CaPd2Ag (space group P4/mmm) by DFT-r2SCAN → volume 18 Å³/atom
K2PoTeO6 (space group Fm-3m) by DFT-r2SCAN → nearest neighbours (Te–O) 1.93 Å, nearest neighbours (Po–O) 2.20 Å, nearest neighbours (K–O) 2.93 Å
Sc2Pt3Cu2 (space group C2/m) by DFT-r2SCAN (remark: metallic, and in good metals electrons carry most of the heat) → bulk over shear modulus 5.19, longitudinal sound speed 3.83 km/s, transverse sound speed 1.50 km/s, mean sound speed 1.70 km/s, Debye temperature 201 K, minimum lattice thermal conductivity 0.60 W/(m K)
AsClF2 (space group Ama2) by r2SCAN+rVV10 → nearest neighbours (As–F) 1.75 Å, nearest neighbours (As–Cl) 2.18 Å
K2Mg3SiP4 (space group C222) by DFT-r2SCAN → energy above hull 29 meV/atom, cohesive energy 3.19 eV/atom, density 2.07 g/cm³
La2Pt4Ge3As (space group P-4m2) by DFT-r2SCAN → nearest neighbours (Pt–Ge) 2.49 Å, nearest neighbours (Pt–As) 2.53 Å, nearest neighbours (La–Ge) 3.31 Å
PtTe5 (space group C2/m) by r2SCAN+rVV10 → resistivity times mean free path along worst axis 51.3 ×10⁻¹⁶ Ω m²
Rb2LaThS4 (space group P2/m) by r2SCAN+rVV10 → quadrupole coupling size (Th) 806 MHz, highest NQR line (Th) 239 MHz
SrLaSn2 (space group Pmc21) by DFT-r2SCAN → formation energy -0.8 eV/atom
Ag4SF3 (space group P2/c) by DFT-r2SCAN → permittivity at 633 nm (ε1) 4.3, permittivity at 633 nm (ε2) 2.7
Li2SrNpSe4 (space group P2/m) by DFT-r2SCAN → electron effective mass 8.20 m_e
spinel Y2MgTe4 by r2SCAN+rVV10 → bulk modulus 45 GPa